PBE0-D3(BJ)/SMD//B3LYP-D4 with no outer waters gives the aqueous equilibrium [CuBr(H2O)3] + Br⁻ ⇌ [CuBr2]⁻ + 3 H2O (remark: the same calculation in ωB97M-V/SMD missed its lab check; the method's mean absolute error on like measurements is 10.0 log units) a log K for binding at 25 °C of 13.7. LC-ωPBE-D3(BJ)/SMD//B3LYP-D4 with no outer waters gives the complexation equilibrium [Ba(H₂O)₉]²⁺ + HPO₄²⁻ ⇌ [Ba(HPO₄)(H₂O)₇] + 2 H₂O in water (ligand, in any protonation state: phosphate) (remark: the same calculation in ωB97M-V/SMD missed its lab check; the method's mean absolute error on like measurements is 10.4 log units) a log K for binding at 25 °C of 8.6. ωB97M-V/SMD//B3LYP-D4 with 12 explicit outer waters gives the reaction [Ce(H₂O)₈]³⁺ + NO₂⁻ ⇌ [Ce(NO₂)(H₂O)₇]²⁺ + H₂O in aqueous solution (ligand, in any protonation state: nitrite) (remark: this method missed its lab check; the method's mean absolute error on like measurements is 2.5 log units) a log K for binding at 25 °C of 4.4 and a ΔG°_rxn(25 °C) of -25.3 kJ/mol. ωB97M-V/C-PCM//B3LYP-D4 with no outer waters gives the aqueous equilibrium [Ru(C2O4)(H2O)4] + C2O4²⁻ ⇌ [Ru(C2O4)2(H2O)2]²⁻ + 2 H2O (ligand, in any protonation state: oxalate) (remark: the same calculation in ωB97M-V/SMD missed its lab check) a log K for binding at 25 °C of 14.8. LC-ωPBE-D3(BJ)/SMD//B3LYP-D4 with no outer waters gives the aqueous equilibrium [Ru(H2PO4)2(H2O)4]⁺ + H2PO4⁻ ⇌ [Ru(H2PO4)3(H2O)3] + H2O (ligand, in any protonation state: phosphate) (remark: the same calculation in ωB97M-V/SMD missed its lab check; the method's mean absolute error on like measurements is 10.4 log units) a log K for binding at 25 °C of 8.0. PBE0-D3(BJ)/SMD//B3LYP-D4 with 12 explicit outer waters predicts that [Sn(C₃H₄N₂)(H₂O)₃]^2+ + C₃H₄N₂ <=> [Sn(C₃H₄N₂)₂(H₂O)₂]^2+ + H₂O (aqueous) (ligand, in any protonation state: imidazole) (remark: the same calculation in ωB97M-V/SMD missed its lab check; the method's mean absolute error on like measurements is 3.3 log units) has a log K for binding at 25 °C of 3.7. ωB97M-V/C-PCM//B3LYP-D4 with no outer waters predicts that the reaction of [Y(H₃SiO₄)(H₂O)₇]²⁺ with H₃SiO₄⁻ in water to give [Y(H₃SiO₄)₂(H₂O)₆]⁺ and H₂O (ligand, in any protonation state: silicate) (remark: the same calculation in ωB97M-V/SMD missed its lab check) has a log K for binding at 25 °C of 15.4. r2SCAN-D4/SMD//B3LYP-D4 with no outer waters gives the aqueous equilibrium [Ce(H2O)8]³⁺ + C4H5NO4²⁻ ⇌ [Ce(C4H5NO4)(H2O)6]⁺ + 2 H2O (ligand, in any protonation state: L-aspartate) (remark: the same calculation in ωB97M-V/SMD missed its lab check; the method's mean absolute error on like measurements is 10.1 log units; Ce's f orbital was held fixed, which can move it by several kJ/mol) a log K for binding at 25 °C of 17.3. LC-ωPBE-D3(BJ)/SMD//B3LYP-D4 with no outer waters gives the association of [Mn(C₃H₄N₂)(H₂O)₅]²⁺ and C₃H₄N₂ yielding [Mn(C₃H₄N₂)₂(H₂O)₅]²⁺ in aqueous medium (ligand, in any protonation state: pyrazole) (remark: the same calculation in ωB97M-V/SMD missed its lab check; the method's mean absolute error on like measurements is 10.4 log units) a log K for binding at 25 °C of -3.2. ωB97M-V/SMD//B3LYP-D4 with 12 explicit outer waters predicts that [Ir(H₂O)₆]^3+ + SO₄^2- = [Ir(SO₄)(H₂O)₅]^+ + H₂O (aqueous) (ligand, in any protonation state: sulfate) (remark: this method missed its lab check; the method's mean absolute error on like measurements is 2.5 log units) has a log K for binding at 25 °C of 4.5 and a ΔG°_rxn(25 °C) of -25.5 kJ/mol. LC-ωPBE-D3(BJ)/SMD//B3LYP-D4 with no outer waters gives the aqueous reaction [Cd(H₂O)₇]2+ + C₁₀H₁₂N₂O₈4- ⇄ [Cd(C₁₀H₁₂N₂O₈)(H₂O)]2- + 6 H₂O (ligand, in any protonation state: ethylenediaminetetraacetate) (remark: the same calculation in ωB97M-V/SMD missed its lab check; the method's mean absolute error on like measurements is 10.4 log units) a log K for binding at 25 °C of 45.0. ωB97M-V/C-PCM//B3LYP-D4 with no outer waters gives [Pd(C₂H₃N₃)(H₂O)₃]^2+ + C₂H₃N₃ <=> [Pd(C₂H₃N₃)₂(H₂O)₂]^2+ + H₂O (aqueous) (ligand, in any protonation state: 1,2,4-triazole) (remark: the same calculation in ωB97M-V/SMD missed its lab check) a log K for binding at 25 °C of 10.4.